## C18H24Au2Cl2N8P2 in P-1
r2SCAN+rVV10 results
distance between the nearest carbon and hydrogen atoms: 1.08 angstrom
distance between the nearest carbon and nitrogen atoms: 1.33 angstrom
distance between the nearest carbon and phosphorus atoms: 1.79 angstrom
distance between the nearest gold and phosphorus atoms: 2.23 angstrom
distance between the nearest gold and chlorine atoms: 2.31 angstrom